- α-copper indium diselenide, substitutional Cl impurity at the Se site (Cl$_{\mathrm{Se}}$), 1 in 16: SevenNet-0 (machine-learned potential) substitution energy -0.11 eV
- rhombohedral B$_2$PSb in No. 160, substitutional As impurity at the P site (As$_{\mathrm{P}}$) (site 2 of 2), 1 in 18: HSE06 computed widest gap near the Fermi level 0.903 eV, computed gap between filled and empty levels 0.903 eV